Calculated properties

RbLi2Br3 (Cmc2_1)
functional: r2SCAN+rVV10
volume: 28.3 Å³ per atom

CsNaTe3 (Cmc2_1), no spin
functional: r2SCAN+rVV10
volume: 37.9 Å³ per atom

Re3S2Br5 (I-4)
functional: DFT-PBE
volume: 38.4 Å³ per atom

CsGaGeO4 (P6_3)
functional: r2SCAN+rVV10
volume: 17.2 Å³ per atom